When PrMn2Sb3O12 (P2) is calculated with r2SCAN, the ρ is 5.83 g/cc and the ΔE vs. competing phases is 41 meV/atom. We ran r2SCAN on RbCa(O2)3 (Pm-3) and found that its volume per atom is 14.2 Å³/atom.